Simulation summary

Compound & Space group & Case & Functional & Remark & Result & measured \\
\hline
reaction Ir(CH2CHCHCH2)Cp(g) + 121/12 O2(g) → Ir(s) + 9 CO2(g) + 10/3 H2(g) + 13/6 H2O(g) & - & - & r2SCAN+rVV10//rev-vdW-DF2 & this method missed its lab check, putting depositions too far uphill & ΔE$_{elec}$ of reaction -41.82 eV; reaction Gibbs energy at 200 °C with all gaseous species at partial pressures of 1 bar -43.86 eV; reaction Gibbs energy at 300 °C with all gaseous species at partial pressures of 1 bar -44.22 eV; reaction Gibbs energy at 400 °C with all gaseous species at partial pressures of 1 bar -44.61 eV & - \\
amorphous phase of HfO$_{2}$ & - & one Kr atom, one amorphous cell, at its Hf4O4 ring bottleneck, nearest atom 1.99 Å from the center in the gas-free matrix, minimum penetrant–matrix distance Kr–O 2.47 Å & r2SCAN+rVV10 & a learned potential made the glass; bonds of the glass change; a lower path may be missing & diffusion jump length λ 4.4 angstrom; largest shift in position of a glass atom from before to after the hop 1.6 angstrom; barrier height of that single hop above the higher of its two minima, at coarser numerical settings 1.37 eV; hopping barrier for that one jump from its deeper minimum, using coarser settings 2.02 eV & - \\
V_O near the HfO$_{2}$/GaN(0001) interface & - & 2.5 Å deep in a-HfO$_{2}$ on Ga-face GaN (0001), interface 1, 3 Hf neighbours & HISS & one site in one model; a metastable level in HSE06; the defect moves or rebonds away from this site; the same calculation in HSE06 missed its lab check & +1/0 CTL relative to the GaN VBM 3.37 eV & - \\
SiO$_{2}$(101) (α-cristobalite) with a surface hydroxyl density of 4.9 nm⁻² in the form of single silanols & - & etch step (*O)3Si(OH) + HF(g) + MeOH(g) → (*O)3SiF + CH3OH(g) + H2O(g) (HF replacing OH, with MeOH as the proton's relay), 1.63 nm^2 surface supercell & transition-state theory on rev-vdW-DF2//r2SCAN+rVV10 & r2SCAN+rVV10 missed its lab check on barriers; the products lie above the transition state & log10 of the first-order rate constant in s⁻¹ for reaction of the adsorbed reactant at 25 °C -2.9; log10 of the first-order rate constant in s⁻¹ for reaction of the adsorbed reactant at 250 °C 3.3; log10 of the first-order rate constant in s⁻¹ for reaction of the adsorbed reactant at 600 °C 6.6 & - \\
wurtzite-type Zn$_{0.67}$Mg$_{0.33}$O containing Al at 8.33% of cation sites and charge-balancing cation vacancies at 4.17% of cation sites & - & relaxed lattice parameters and positions (zero stress), one Zn$_{26}$Mg$_{16}$Al$_{4}$O$_{48}$ SQS, no configurational averaging & r2SCAN+rVV10 & - & volume per cation site 22.94 Å^3; lattice parameter ratio c/a 1.572; average internal cell parameter u, in units of c 0.3944 & - \\
bare W(110) & - & tetraisopropoxohafnium adsorbed on a full inhibitor layer of butanethiol (bound by BuSH → C4H9* + S* + ½ H2; 2.7 per nm²), 1.48 nm² cell & optB88-vdW//r2SCAN+rVV10 & not checked against measurements; its electronic state is in doubt & E$_{ads}$ of the molecule (negative = bound) -1.33 eV & - \\
gas-phase dissociative ionization e⁻ + Hf(CH2Ph)Cl3 → Hf(CH2Ph)Cl2⁺ (rearranged) + Cl + 2 e⁻ & - & - & PBE0-D3(BJ)//ωB97X-D3(BJ) & not checked against measurements & 0 K thermochemical threshold energy 10.71 eV & - \\
hydroxylated α-Al2O3(0001), with 15.3 bridging OH per nm² & - & band of the antisymmetric C-H stretch of CH3 bonded to O (one mode per cell) at the reacting site after the step O-H* + Hf(MeCp)2Me(OMe) → O-Hf(MeCp)2(OMe)* + CH4, 1.4 nm² cell & r2SCAN+rVV10 & not checked against measurements; the product may have lower forms & surface-normal component of the infrared intensity per cell 6.5 km/mol & - \\
short-circuited ZrN(111)/Al$_{0.75}$Sc$_{0.25}$N(0001)/ZrN(111) capacitor with a wurtzite film and Zr-terminated electrodes & - & monodomain ordered-alloy ferroelectric (zigzag minority-cation chains) 8 cation layers thick, B1 ZrN constrained to its in-plane lattice, abrupt interfaces & RPBE on r2SCAN+rVV10 geometries & the same calculation in HSE06 missed its lab check; a band edge is near the Fermi level in r2SCAN+rVV10, so carriers may spill into the film & n-type Schottky barrier with polarisation pointing away from the interface 0.23 eV; electron Schottky barrier height with polarization pointing toward the interface 1.32 eV; φ$_{Bp}$ at the interface where P points from the electrode into the film 3.61 eV; hole barrier Φ$_{h}$ at the interface with positive bound polarization charge 2.53 eV & - \\
wurtzite zinc oxide & P6$_{3}$mc & nearest-neighbor $\mathrm{N_{O}}$–$\mathrm{N_{O}}$ pair, charge -1, spin 1/2, about Cs symmetry, nucleus: N with 4 Zn at 1.93 to 1.96 Å, part of the defect and with the most spin, mean of 2 alike & r2SCAN on HSE06 geometries & - & ¹⁴N nuclear quadrupole coupling constant 2.75 MHz; N↑ − N↓ in the atom's Voronoi cell 0.358 electrons & - \\
otherwise clean Si(001)-2×1 & - & reaction SiH2* → SiH* + H* (decomposition of an adsorbed fragment; the group's H moves to a surface Si atom that is two bonds from its site) bridging the two atoms of one dimer (Ge and Ge), 2.36 nm² cell & r2SCAN+rVV10 & - & zero-point correction to the activation barrier -0.10 eV & - \\
underdense amorphous InGaZnO$_{4}$ of density 5.24 g/cm³ & - & Ga atom (bonded to 4 O at 1.82 to 1.92 Å), defect-free, melt-quenched sample 4 & r²SCAN & such values missed their lab check; a learned potential made the glass & ⁷¹Ga QCC (C_Q) 21.4 MHz; η$_{Q}$ 0.11 & - \\
H out-diffusion at the Rh(111) surface & - & 10.6 H/nm² adlayer (6/cell), weakest-bound atom, 2.15–4.3 Å deep → subsurface ≤ 2.15 Å deep, most stable site of each range, rest on the surface & BEEF-vdW on rescaled rev-vdW-DF2 geometries & not checked against measurements & zero-point-exclusive overall barrier height 0.39 eV & - \\
rutile-structured TiO$_{2}$ with 2 dysprosium substituted for titanium and 1 missing oxygen atom per 12 formula units & - & configuration: lowest energy found, geometry: stress-free, space group: P1, axes: ideal rutile with a ≤ b, single domain, 0 K, fixed strain & LDA & the same calculation in r2SCAN+rVV10 missed its lab check; the rutile cell is partly reconstructed; the rutile cell can't hold a distortion that may lower it; a very soft mode makes the permittivity uncertain along one axis; functionals disagree over twofold along one direction; the cell is polar, so this may be a frozen ferroelectric's response; undoped rutile TiO2 comes out much too soft & mean zero-frequency dielectric permittivity ε(0) 73.1; static dielectric tensor component ε$_{aa}$ 34.3; static permittivity in the b direction 32.6; static permittivity ε$_{c}$ 153 & - \\
cyclo[C(CC)CCHCHCHCH] adsorbed on Mo(111) & - & - & rev-vdW-DF2 & - & shortest interfacial C–Mo bond, adsorbate C to surface Mo 2.07 angstrom; r$_{max}$(C–C), adsorbate-internal bonds 1.48 angstrom & - \\
the gas-phase dissociation HfOF → HfO + F & - & - & CCSD(T)//ωB97X-D3(BJ) & not checked against measurements & bond strength (BDE, 0 K) 5.70 eV & - \\
rubidium–hafnium neutral-atom pair in isolation & - & lowest-energy state found, classical scattering from the repulsive branch, as a function of c.m. collision energy & scalar-relativistic ωB97M-V & not checked against measurements & elastic momentum-transfer cross section Q$_{m}$ at 100 eV 5.18 Å²; elastic momentum-transfer cross section Q$_{m}$ at 300 eV 3.23 Å²; elastic momentum-transfer cross section Q$_{m}$ at 1000 eV 1.79 Å²; elastic momentum-transfer cross section Q$_{m}$ at 3000 eV 0.995 Å² & - \\
gas-phase dissociative ionization e⁻ + tBu-dad → (CH3)3CNCHCNC(CH3)3⁺ + H + 2 e⁻ & - & parent molecule: 1,4-di-tert-butyl-1,4-diazabutadiene & ωB97M-V//ωB97X-D3(BJ) & - & 0 K thermochemical threshold energy 9.57 eV & - \\
gas-phase dissociative ionization e⁻ + Rh(allyl)(CO)2 → Rh(CO)2⁺ + allyl + 2 e⁻ & - & - & ωB97M-V//ωB97X-D3(BJ) & not checked against measurements; a ground state's spin is unsure & 0 K thermochemical threshold energy 10.91 eV & - \\
gas-phase dissociative electron attachment e⁻ + tBuNHNH2 → (CH3)2CNHNH2 + CH3⁻ & - & parent molecule: tert-butylhydrazine & ωB97M-V//ωB97X-D3(BJ) & not checked against measurements & 0 K thermochemical threshold energy 3.38 eV & - \\
a-In-Ga-O (In:Ga = 1:5) containing an O_i defect & - & site that at defect charge 0 hosts a peroxo group, with two O–Ga bonds of 1.97 and 2.01 Å from one O and two of 1.92 and 2.02 Å from the other & HSE & a learned potential made the glass; not checked against measurements, and a related check on crystals missed; a single hole may be bound too weakly; one site in one model & (0/-) level's depth below the conduction band minimum 0.57 eV; (-/2-) level's depth below the conduction band minimum 1.98 eV; (0/-) level relative to the valence band maximum 2.47 eV; (-/2-) level relative to the valence band maximum 1.06 eV & - \\
adsorbate layer of Al(CH$_{3}$) on RuAl(100) with Al termination & - & cell cross-section 1.07 nm^2 & rev-vdW-DF2 & - & Φ(θ = 0.9 nm⁻²) 3.70 eV; mean Bader charge per adsorbate at 0.9 per nm² -0.54 e; Φ(θ = 4.7 nm⁻²) 4.12 eV; mean Bader charge per adsorbate at 4.7 per nm² -0.04 e; Φ(θ = 6.5 nm⁻²) 4.33 eV; mean Bader charge per adsorbate at 6.5 per nm² -0.01 e & - \\
aqueous [Au(OH)(H2O)] & - & linear, singlet & ωB97M-V/SMD//B3LYP-D4 with no outer waters & - & Au–OH Wiberg bond index 0.50; WBI for the Au–O$_{water}$ bond 0.26 & - \\
an isolated pair of neutral Al and Mn atoms & - & lowest electronic state found, spin-unrestricted & scalar-relativistic Hartree-Fock & unlike r2SCAN's & number of spin-up minus spin-down electrons with the atoms 0.3 Å apart 2; number of spin-up minus spin-down electrons with the atoms 0.7 Å apart 2; number of spin-up minus spin-down electrons with the atoms 0.8 Å apart 2; number of spin-up minus spin-down electrons with the atoms 0.9 Å apart 4; number of spin-up minus spin-down electrons with the atoms 1 Å apart 4; number of spin-up minus spin-down electrons with the atoms 1.1 Å apart 4 & - \\
N_O at the 180° (100) domain wall in tetragonal PbTiO$_{3}$ & - & a and b locked to those of SrTiO$_{3}$, defect with q = -1 at (0, 0.5, 0.5) (non-polar parent cell, fractional), A$_{wall}$ = 65 Å² per defect, flat-wall switching path & HSE06 on r2SCAN+rVV10 geometries & not checked against measurements; uncorrected for its images' field, which can attract the wall; may not be converged with the cell's length & ΔE‡ of the domain-wall step through the defect, easier direction 0.349 eV; activation energy for the domain wall to step through the defect (harder direction) 0.379 eV; ΔE$_{barrier}$ for the DW to pass the defect, overall, easier direction 0.444 eV; overall DW propagation barrier across the defect site (harder direction) 0.444 eV & - \\
Ni3Al & Pm-3m & - & r2SCAN+rVV10 on rescaled r2SCAN geometries & run without spin, though r2SCAN would give the crystal moments & formation energy from the elements -0.4 eV atom⁻¹ & formation enthalpy -36.6 kcal/mol (L1_2) \\
Si–N bond cleavage by aqueous HF$_{2}$⁻ in the silicon nitride cluster model Si(NH$_{2}$)$_{3}$-NHSiF$_{3}$ & - & 3 additional explicit H₂O, etchant at 1 mol L⁻¹, associative reaction path & r2SCAN-D4/SMD//B3LYP-D4 & this method missed its lab check; probably overstates the barrier, as another protonated group would leave first; ωB97M-V's Si-N barriers are far below those from measured etch rates & overall free-energy barrier ΔG‡ (25 °C, largest climb from the reactants or any earlier minimum) 74.2 kJ mol⁻¹; base-10 logarithm of the per-bond Eyring rate in s⁻¹ at 25 °C and an etchant concentration of 1 mol L⁻¹ -0.2 & - \\
polar orthorhombic (Pca21) HfO2 with Tb on 12.5% of the cation sites and compensating vacancies on 3.12% of the O sites & - & stress-free, one quasi-random Hf28Tb4O62 cell, single domain, axis 1 the long one and 3 along the polarization as counted from fluorite & LDA & not checked against measurements & e33 piezoelectric coefficient -0.85 C m⁻²; e31 piezoelectric coefficient 0.17 C m⁻²; e32 piezoelectric coefficient -0.99 C m⁻²; e15 piezoelectric coefficient 0.32 C m⁻²; e24 piezoelectric coefficient 0.79 C m⁻² & - \\
gaseous Ga(NEt2)3 & - & name: tris(diethylamido)gallium & ωB97M-V//ωB97X-D3(BJ) & - & contribution of nitrogen 2p atomic orbitals to the molecular orbital that loses an electron on vertical ionization 76 %; contribution of hydrogen 1s atomic orbitals to the molecular orbital that loses an electron on vertical ionization 12 %; contribution of carbon 2p atomic orbitals to the molecular orbital that loses an electron on vertical ionization 8 %; r$_{rms}$ of the orbital vacated on vertical ionisation 2.1 angstrom & - \\
a free-standing (110) film of 4 cation layers cut from rutile (P42/mnm) GeO2 & - & 2×1 cell, with 1 H2O taken up on each face per 36 Å² cell & PBEsol on r2SCAN+rVV10 geometries & not checked against measurements & E − E(bulk P42/mnm rutile + free H$_{2}$O) at 0 K 114.3 meV per cation & - \\
polar orthorhombic (Pca21) ZrO2 with N on 3.12% of the anion sites and F on 3.12% of the anion sites & - & Zr$_{32}$O$_{60}$N$_{2}$F$_{2}$ periodic cell, no epitaxial constraint, relaxed lattice & r²SCAN & not checked against measurements & mean optical dielectric constant 5.07 & - \\
an isolated pair of neutral B and Kr atoms & - & lowest electronic state found, classical scattering by the repulsive part of the potential, B striking Kr at rest, by laboratory energy & scalar-relativistic r2SCAN & not checked against measurements & nuclear contribution to the stopping cross section at 113 eV 57.7 eV Å²; nuclear contribution to the stopping cross section at 339 eV 90.1 eV Å²; nuclear contribution to the stopping cross section at 1129 eV 130 eV Å²; nuclear contribution to the stopping cross section at 3387 eV 157 eV Å² & - \\